Computed values

According to DFT-r2SCAN, Hf5NbIn2 in I4/mmm has an electrons per atom (filled shells, In 5p) of 2.4 and a band centre from the Fermi level (filled shells, In 5p) of -3.04 eV. At the DFT-r2SCAN level, LuCo₃B₂ in P6/mmm, hexagonal shows a states at the Fermi level of 0.35 per eV per atom. According to DFT-r2SCAN, Ti₂NiAl in I4/mmm, tetragonal has a states at the Fermi level of 0.73 per eV per atom. At the DFT-r2SCAN level, YPt2O6 in P-31m shows a mean Bader charge (Y) of 2.33 e, a mean Bader charge (Pt) of 1.75 e and a mean Bader charge (O) of -0.97 e. At the r²SCAN+U shifted to the HSE06 gap level, NaCaMnO₄ in Cmcm, orthorhombic shows a refractive index at long wavelengths of 1.89, an electronic permittivity of 3.59, a refractive index at 589 nm of 1.95, a birefringence at long wavelengths of 0.064, a birefringence at 589 nm of 0.075 and a Abbe number of 19. At the DFT-r2SCAN level, eta-Ti₄Ni₂N shows a plasma frequency of 1.74 eV, a rms Fermi velocity of 1.42 ×10⁵ m/s and a resistivity times mean free path of 25.3 ×10⁻¹⁶ Ω m². At the r²SCAN+U level, Sr2MnNbO6 in C2/c shows a field gradient Vzz (Sr) of 3.46 ×10²¹ V/m², a field gradient's asymmetry (Sr) of 0.90, a quadrupole coupling size (Sr) of 25.5 MHz, a highest NQR line (Sr) of 3.96 MHz, a field gradient Vzz (Mn) of -4.03 ×10²¹ V/m² and a field gradient's asymmetry (Mn) of 0.33. At the DFT-r2SCAN level, CaCuF₆ in C2/m, monoclinic shows an energy above hull of 62 meV/atom, a cohesive energy of 3.77 eV/atom and a density of 3.79 g/cm³. According to r²SCAN+rVV10, SrRu₄Bi₁₂ in Im3̄, cubic has a wavelength (dip in reflectance) of 460 nm and a reflectance (dip in reflectance) of 56 %. According to DFT-r2SCAN, Ag₂ZnAl in Cm, monoclinic has a width of hyperbolic range of 0.00 eV and a mean interband ε2 from 800 to 2500 nm of 28. According to r²SCAN+U, YCrO₄ in P2₁/c, monoclinic has an energy above hull of 59 meV/atom and a density of 4.63 g/cm³. According to r²SCAN with spin–orbit coupling, Na₃Li₃MgCl₈ in R3̄m, rhombohedral has a valence spin splitting of 0.00 meV, a valence spin splitting coefficient α of 0.00 eV Å, a conduction spin splitting of 0.00 meV and a conduction spin splitting coefficient α of 0.00 eV Å.